DFT results

Formula  System  Functional  Remark  Gibbs energy of the eighth transition state relative to the separated reactants (H transfer, 25 °C) [kJ/mol]
aqueous peroxyacetic-acid/HF oxidation of the Ge-Si bond in Ge(OH)3-SiH3 (a SiGe cluster model)  3 extra waters included explicitly, relative to the preassociated etchant at 1 M, multistep oxidation path  r2SCAN-D4/SMD//B3LYP-D4  this method missed its lab check; the vibrations don't confirm a saddle  10.2